At the vdW-DF3-opt1 level, Pt3Bi4Te2 (space group P31m, trigonal) shows a density of electronic states g(E) within roughly 0.4 eV on either side of the Fermi level of 0.463 states/eV per atom.